tetragonal Cu2 Sb2 Sr1(1 1 1) (P4/nmm, tetragonal) / r2SCAN+rVV10 / specific surface energy: 0.78 J/m²
monoclinic Ge4 S1 Te3(1 0 -1) (P2/c, monoclinic) / r2SCAN+rVV10 / specific surface energy: 0.32 J/m²
rhombohedral Bi1 O3 Y1(01-12) (R3c, rhombohedral) / r²SCAN / specific surface energy: 0.77 J/m²
monoclinic N4 Si1 Sn1 Zn2(1 1 0) (Pc, monoclinic) / r2SCAN+rVV10 (remark: may be polar) / specific surface energy: 2.00 J/m²
cubic C1 Ge1 Sc3(1 0 0) (Pm-3m, cubic) / r²SCAN / specific surface energy: 1.35 J/m²
tetragonal Se4 Ti5(2 1 0) (I4/m, tetragonal) / r²SCAN / specific surface energy: 0.62 J/m²
monoclinic Mg3 Nb2 O8(3 1 0) (C2/c, monoclinic) / r²SCAN / specific surface energy: 1.02 J/m²
triclinic Fe8 O32 P7 V1(1 0 1) (P1, triclinic) / r2SCAN+U (remark: perhaps lowered by a distortion) / specific surface energy: 0.65 J/m²
Bi16SnO19(SO3)7 (P1), (110) surface / r²SCAN (remark: perhaps lowered by a distortion) / specific surface energy: 0.49 J/m²
rhombohedral yttrium carbodiimide (Y2(CN2)3) (R-3c, rhombohedral), (01-12) slab / r²SCAN / specific surface energy: 0.54 J/m²
triclinic Ge2 Pd13(1 1 -2) (P-1, triclinic) / RPBE / specific surface energy: 0.98 J/m²
orthorhombic Fe2 Ga3 Mn1(1 3 1) (Cmmm, orthorhombic) / r²SCAN / specific surface energy: 1.24 J/m²
tetragonal Au1 Sb3 Zr2(1 1 2) (P-4m2, tetragonal) / r²SCAN / specific surface energy: 1.01 J/m²
WAlB (Cmcm), (111) surface / r²SCAN / specific surface energy: 2.17 J/m²
cubic Cu3 Sb4 Sc3(1 1 1) (I-43d, cubic) / r²SCAN / specific surface energy: 1.03 J/m²
monoclinic Cu7 Ga8 K1 O16(0 1 0) (C2/m, monoclinic) / r²SCAN / specific surface energy: 0.86 J/m²
triclinic Cr1 La8 O24 Sc7(1 1 -1) (P-1, triclinic) / r²SCAN / specific surface energy: 1.35 J/m²
Y8C3O2 (C2/m), (221) surface / r2SCAN+rVV10 / specific surface energy: 1.14 J/m²
Nb12InSn3 (Pmmm), (212) surface / r²SCAN / specific surface energy: 1.95 J/m²
KAlTe2 (I4/mcm), (301) surface / r2SCAN+rVV10 / specific surface energy: 0.39 J/m²
tetragonal As32 Be8 Cd7 Si16 Sr1(1 0 1) (I-4, tetragonal) / r²SCAN (remark: may be polar) / specific surface energy: 0.76 J/m²
rhombohedral La4 O9 Sr3(01-12) (R3, rhombohedral) / r²SCAN / specific surface energy: 0.85 J/m²
monoclinic K2 S7 Sb4(1 1 2) (C2/c, monoclinic) / r2SCAN+rVV10 / specific surface energy: 0.35 J/m²
orthorhombic Al1 H1 S2(0 1 0) (Cmc21, orthorhombic) / r2SCAN+rVV10 / specific surface energy: 0.11 J/m²
ThNi2P2 (P4/nmm), (101) surface, no spin / r²SCAN / specific surface energy: 1.40 J/m²
triclinic Li2 Mn1 O8 W2(1 0 1) (P-1, triclinic) / r2SCAN+U / specific surface energy: 0.79 J/m²
orthorhombic As3 La1 Th2(1 0 3) (Immm, orthorhombic) / r2SCAN+rVV10 / specific surface energy: 0.99 J/m²
Pr2InGe2 (P4/mbm), (210) surface / r²SCAN / specific surface energy: 0.84 J/m²
Cr2AlB2 MAB phase(0 4 1) / r²SCAN / specific surface energy: 2.28 J/m²
monoclinic As1 Mg2 P3 Sn2(2 0 1) (C2, monoclinic) / r2SCAN+rVV10 / specific surface energy: 0.93 J/m²
BaSnO2 (P21/c), (010) surface / r²SCAN / specific surface energy: 0.25 J/m²
tetragonal Nb2 O6 Ta1(1 0 0) (P42/mnm, tetragonal) / r²SCAN (remark: perhaps lowered by a distortion) / specific surface energy: 1.17 J/m²